optB88-vdW//rev-vdW-DF2 run on the reaction cyclo[CH(O)CHCHCHCH]* → cyclo[CCHCH(O)CHCH]* + H* on Mo(321) (remark: not checked against measurements) finished: ΔE_r (each adsorbed species calculated separately) = -0.08 eV
rev-vdW-DF2//r2SCAN+rVV10 run on clean Ru(0001) surface, reaction Ru(tmm)(CO)3 → Ru(tmm)(CO)3* (between the inhibitors; Ru(tmm)(CO)3 = tricarbonyl(trimethylenemethane)ruthenium) at a full inhibitor layer of ethanol (bound by EtOH → C2H5O* + ½ H2; 5.7 per nm²), less one molecule per cell,, 1.57 nm² periodic slab model (remark: not checked against measurements; the inhibitors move aside, over an unknown barrier) finished: final-state energy with products adsorbed, relative to reactants at infinite separation = -1.45 eV